Calculations on the (0001) surface of Y2Sb2B3N3Te6 (P3) with r2SCAN+rVV10 yield a surface formation energy of 0.2 J m⁻². With r2SCAN+rVV10, we obtain for a (10-10) slab of WTe (P6_3/m, #176) a surface formation energy of 0.2 J m⁻². With r2SCAN meta-GGA, we obtain for the (10-2) surface of Fe2CoP6 (P-1) (no spin) (remark: may be polar) a surface formation energy of 1.8 J m⁻². Calculations on a (001) slab of CuCo2O4 (copper cobaltite) (I4_1/amd, #141) with r2SCAN meta-GGA (remark: may be polar) yield a surface formation energy of 1.5 J m⁻². Calculations on a (01-18) slab of NaCuS (R3m, #160) with r2SCAN+rVV10 (remark: may be polar) yield a surface formation energy of 0.4 J m⁻². With r2SCAN+rVV10, we obtain for a (10-11) slab of Sc3PbBiTe (P6_3mc, #186) a surface formation energy of 1.1 J m⁻². Calculations on a (112) slab of BaSeF (C2/m, #12) with r2SCAN meta-GGA (remark: perhaps lowered by a distortion) yield a surface formation energy of 0.3 J m⁻². With DFT (PBEsol), we obtain for a (011) slab of KCaAg8Au2 (Pmmm, #47) a surface formation energy of 0.8 J m⁻². Calculations on a (101) slab of Pb2GeTa4O13 (P2_1, #4) with r2SCAN meta-GGA yield a surface formation energy of 0.9 J m⁻². Calculations on a (42-3) slab of Li2Cu5S5 (C2, #5) with r2SCAN meta-GGA yield a surface formation energy of 0.5 J m⁻². Calculations on a (10-16) slab of TiTa4MoAs6 (P-6m2, #187) with r2SCAN meta-GGA yield a surface formation energy of 1.7 J m⁻². With r2SCAN meta-GGA, we obtain for a (115) slab of HfTa2ReOsB2 (Amm2, #38) a surface formation energy of 3.3 J m⁻².